Task: estimate the Boltzmann equation in r2SCAN result for KSi3As3 (Pbam).
Answer: relative coherence contribution to the lattice thermal conductivity at 300 K (BTE, r2SCAN) 4.85 %, ratio of maximum to minimum directional lattice thermal conductivity at 300 K from the Boltzmann transport equation with the r2SCAN functional 11.16, worst-direction phonon thermal conductivity k_ph at 300 K (Boltzmann transport, r2SCAN) 0.54 W/m·K, r2SCAN Boltzmann-equation mean phonon linewidth relative to frequency at 300 K 1.58 %, r2SCAN BTE lattice thermal conductivity at 300 K, averaged over x, y and z 2.61 W/m·K and mean phonon thermal conductivity κ_ph at 300 K and 50 nm grain size calculated with the r2SCAN functional 1.8 W/m·K

Q: What does Boltzmann equation in r2SCAN+rVV10 give for RhPBr2 (P3m1)?
A: The relative coherence contribution to the lattice thermal conductivity at 300 K (BTE, r2SCAN) is 0.00 %, the ratio of maximum to minimum directional lattice thermal conductivity at 300 K from the Boltzmann transport equation with the r2SCAN functional is 10.29, the lowest directional κ_L at 300 K (r2SCAN+vdW) is 1.64 W/m·K, the mean relative phonon linewidth at 300 K (dispersion-corrected r2SCAN) is 0.6 % and the r2SCAN BTE lattice thermal conductivity at 300 K, averaged over x, y and z is 11.77 W/m·K.

Task: estimate the Boltzmann equation in r2SCAN+rVV10 result for Al2GeS (I-42d).
Answer: relative coherence contribution to the lattice thermal conductivity at 300 K (BTE, r2SCAN) 1.00 %, ratio of maximum to minimum directional lattice thermal conductivity at 300 K from the Boltzmann transport equation with the r2SCAN functional 1.03, worst-direction phonon thermal conductivity k_ph at 300 K (Boltzmann transport, r2SCAN) 17.51 W/m·K, r2SCAN Boltzmann-equation mean phonon linewidth relative to frequency at 300 K 0.70 % and r2SCAN BTE lattice thermal conductivity at 300 K, averaged over x, y and z 17.67 W/m·K

Task: estimate the Boltzmann equation in r2SCAN result for Sr6CdZr(BO3)6 (R-3).
Answer: relative coherence contribution to the lattice thermal conductivity at 300 K (BTE, r2SCAN) 31.90 %, ratio of maximum to minimum directional lattice thermal conductivity at 300 K from the Boltzmann transport equation with the r2SCAN functional 1.17, r2SCAN phonon thermal conductivity κ_ph in the direction of poorest heat conduction at 300 K 1.38 W/m·K, r2SCAN Boltzmann-equation mean phonon linewidth relative to frequency at 300 K 4.11 % and r2SCAN BTE lattice thermal conductivity at 300 K, averaged over x, y and z 1.46 W/m·K

Q: What does Boltzmann equation in r2SCAN+rVV10 give for GaAlTe3 (Cc)?
A: The relative coherence contribution to the lattice thermal conductivity at 300 K (BTE, r2SCAN) is 1.21 %, the ratio of maximum to minimum directional lattice thermal conductivity at 300 K from the Boltzmann transport equation with the r2SCAN functional is 1.52, the worst-direction phonon thermal conductivity k_ph at 300 K (Boltzmann transport, r2SCAN) is 3.21 W/m·K, the r2SCAN Boltzmann-equation mean phonon linewidth relative to frequency at 300 K is 0.91 % and the r2SCAN BTE lattice thermal conductivity at 300 K, averaged over x, y and z is 4.09 W/m·K.

Task: estimate the Boltzmann equation in r2SCAN result for AgGa2AsSe2 (I-4m2).
Answer: relative coherence contribution to the lattice thermal conductivity at 300 K (BTE, r2SCAN) 5.60 %, ratio of maximum to minimum directional lattice thermal conductivity at 300 K from the Boltzmann transport equation with the r2SCAN functional 3.00, worst-direction phonon thermal conductivity k_ph at 300 K (Boltzmann transport, r2SCAN) 0.81 W/m·K, r2SCAN Boltzmann-equation mean phonon linewidth relative to frequency at 300 K 3.63 % and r2SCAN BTE lattice thermal conductivity at 300 K, averaged over x, y and z 1.90 W/m·K

Task: estimate the Boltzmann equation in r2SCAN result for orthorhombic MgSiN2 (Pna21).
Answer: relative coherence contribution to the lattice thermal conductivity at 300 K (BTE, r2SCAN) 0.53 %, r2SCAN anisotropy ratio (max/min) of the lattice thermal conductivity κ_L at 300 K 1.13, r2SCAN phonon thermal conductivity κ_ph in the direction of poorest heat conduction at 300 K 53.65 W/m·K, average frequency-normalised phonon broadening at 300 K at the r2SCAN level 0.4 % and r2SCAN BTE lattice thermal conductivity at 300 K, averaged over x, y and z 58.30 W/m·K
Measurements on it find a thermal conductivity of 23 W/(m K) (ceramic, 300 K).

Q: What does Boltzmann equation in r2SCAN give for Cu2GaAlSe4 (I-4)?
A: The relative coherence contribution to the lattice thermal conductivity at 300 K (BTE, r2SCAN) is 1.45 %, the ratio of maximum to minimum directional lattice thermal conductivity at 300 K from the Boltzmann transport equation with the r2SCAN functional is 1.01, the worst-direction phonon thermal conductivity k_ph at 300 K (Boltzmann transport, r2SCAN) is 6.78 W/m·K, the r2SCAN Boltzmann-equation mean phonon linewidth relative to frequency at 300 K is 1.73 % and the r2SCAN BTE lattice thermal conductivity at 300 K, averaged over x, y and z is 6.80 W/m·K.